Simulation summary

crystal; space group; case; theory; remark; result
triclinic Pd₇Cu₄In; P1̄; neutral Pd on the Cu site (PdCu) (next to 3 Cu and 9 Pd), 24 atoms/cell; r²SCAN; doubtful: the average over energy may be far from the value at the Fermi level itself, and can even change the other way; density of states within about 0.4 eV of the Fermi level 0.634 states/eV per atom
tetragonal Rh₃Pt₁₂Cu; P4/mmm; -; PET-OMat-S (machine-learned potential); -; bulk modulus 230 GPa
Zr4Ir4FeCoNi2Al4; I-42m; -; GGA-PBEsol; -; formation energy -0.74 eV per atom
orthorhombic YPd₄Au₃; Pmma; Cd substituting for Pd (CdPd) (site 1 of 2), site fraction 1/16; r²SCAN; -; substitution energy 0.13 eV
monoclinic Ca₂CrPO₇; Cm; neutral F at an interstitial site (Fᵢ), 33 atoms/cell; HISS; -; "calculated gap between filled and empty levels 2.102 eV; net spin moment of the cell 2 μB; largest spin moment on one atom 0.855 μB"
tetragonal ZrCo₂Ni₄; I4/mmm; -; r²SCAN; -; calculated band gap 0.00 eV
WPt2Ni; I4/mmm; (100) surface, 5.7 Å film; HSE; -; density of states within about 0.2 eV of the Fermi level 0.767 states/eV per atom
rhombohedral ScInAl₂N₄; R3̄m; -; GGA-PBEsol; -; static dielectric constant 30.0
InGa3Al3Sb7; P1; neutral Sb vacancy (site 5 of 7), 28-atom cell; HSE; doubtful: a missing or small moment may come from starting with too little spin, or none; "calculated gap between filled and empty levels 0.000 eV; net spin moment of the cell 0.000 μB; largest spin moment on one atom 0.000 μB"
Hf₂RhZn; -; (110)-oriented film, around 9 Å in thickness; HSEsol; -; density of states within about 0.2 eV of the Fermi level 0.535 states/eV per atom
ZrSe₂Cl₂; -; 2D sheet; HSE; -; "lattice constant a 6.543 Å; lattice constant b 12.21 Å; height between the outermost atoms 4.253 Å"
tetragonal NiAl₂O₄; I4₁/amd; Li substituting for Ni (LiNi), site fraction 1/4; r²SCAN; doubtful: the cells may differ in a second way, such as a distortion that only some of them made, so their differences needn't come from the stated change; "density of states within about 0.4 eV of the Fermi level 0.144 states/eV per atom; largest spin moment on one atom 1.893 μB"